Calculated properties

formula & symmetry & case & method & remark & result \\
\hline
Ba2Cd4InSi3 & P-4m2 & - & AM05 & - & ΔHf -0.29 eV/atom \\
Au2GeSe3 & Cmc21 & - & GGA-PBEsol & - & harmonic mean of the directional hole effective masses 0.677 mₑ; structural energy difference relative to the Cc form 19.82 meV per atom \\
La2RhIn4Si2 & I4/mmm & - & MACE-MPA-0 (machine-learned potential) & - & B0 67 GPa \\
Mg4Co & Ibam & - & HSE12 & - & calculated band gap 0.00 eV \\
La3Ni2O6 & I4/mmm & - & r2SCAN meta-GGA & - & mean density of states in a window of roughly ±0.4 eV centred on EF 0.191 states/eV per atom \\
LiYTi2O6 & R3 & - & HSE06 hybrid DFT & - & atomic volume 10.8 A^3/atom \\
Ni3CuAl3 & R3m & - & OFR2 & - & mean density of states in a window of roughly ±0.2 eV centred on EF 0.926 states/eV per atom \\
Mo2Re2S3Te5 & P3m1 & at 1.5 GPa & rVV10 & - & atomic volume 22.5 A^3/atom \\
CaSiP2O8 & C2/c & - & r2SCAN meta-GGA & - & shortest P–X distance (X in the first shell) 1.501 Å; distance from phosphorus to the furthest atom in its first coordination sphere 1.555 Å \\
AuIn2 & Pnma & - & r2SCAN meta-GGA & - & distance from indium to the furthest atom in its first coordination sphere 3.612 Å \\
Rh3Co13 & Cmm2 & - & BEEF-vdW & doubtful: it includes the strain energy of another functional's geometry & ΔHf 0.05 eV/atom \\
Li2Ba2BiSb & Imma & +1% biaxial strain in the (001) plane & r2SCAN meta-GGA & - & atomic volume 32.3 A^3/atom \\